monoclinic TiMo2S5Se (space group Cm, #8) by r2SCAN+D3(BJ) -> length of lattice vector a 15.39 angstrom, cell parameter along the b axis 3.236 angstrom, c lattice constant 7.152 angstrom, density 4.773 g/cm^3, avg. NN distance rNN 2.406 angstrom, β (conventional cell) 110.7 degrees
monoclinic Y3CoTe (space group P2_1/m, #11) by PBEsol -> θD^el 263.4 K
monoclinic MnCo2CuN (space group P2/m, #10), Cr-on-Cu substitution, 1 of 6 replaced by PBEsol (remark: doubtful) -> ΔE_sub 0.1 eV
orthorhombic GaAl7N8 (space group Fmm2, #42), neutral Ga-on-Al antisite defect (site 3 of 4), pure-element reservoirs, 64-atom supercell by PBEsol+D3(BJ) (remark: doubtful: it includes the strain energy of another functional's geometry) -> defect formation energy 2.2 eV
hexagonal CaPt2 (space group P6_3/mmc, #194), neutral B interstitial defect, supercell of 36 atoms by r2SCAN+SOC -> DOS near EF (about ±0.4 eV) 0.502 states/eV per atom
ZrNi2Ge3 (space group I4/mmm), (101) surface, 7.7 Å film by LDA -> work function 4.8 eV
cubic K2NaGaH6 (space group Fm-3m, #225) by SG4 -> formation energy from the elements -0.1 eV atom⁻¹
Sr2MgIr3Sb4 (space group P-4m2), neutral Sb-on-Ir antisite (4-fold site), 30-atom cell, from the pure elements by r2SCAN+SOC (remark: doubtful: it includes the strain energy of another functional's geometry) -> defect formation energy 0.2 eV
SrCa3Zn4O8 (space group Pm) by r2SCAN (remark: doubtful) -> mh* (harmonic average over directions) 1.805 m0
tetragonal Hf2MnIn(110) surface (space group P4/mmm, #123), 6.6 Å thick film by PBEsol -> calculated VBM–CBM gap 0.0 eV
alpha-NbPt3(100) surface, 9.1 Å thick film by PBEsol -> work function 5.1 eV
tetragonal Rb2SrSnTe4(100) surface (space group I-42m, #121), 13.0 Å thick film by TPSS -> CBM depth below vacuum 3.8 eV
triclinic CaV4O8 (space group P1, #1), neutral vanadium vacancy (site 2 of 4), pure-element reservoirs, 26-atom supercell by PBEsol (remark: doubtful: it relaxed to a cell whose proportions differ from the given one's by over 8%) -> defect formation energy 2.1 eV
BaMnPtO6 (space group P312), (11-20) surface, 10.2 Å film by TASK -> calculated VBM–CBM gap 0.3 eV
full-Heusler TiMn2Ge(110) surface, 6.1 Å thick film by SevenNet-l3i5 (machine-learned potential) -> γ_surf 1.7 J/m2
rhombohedral GeSi8C(11-20) surface (space group R3m, #160), 7.4 Å thick film by mBEEF -> calculated VBM–CBM gap 0.0 eV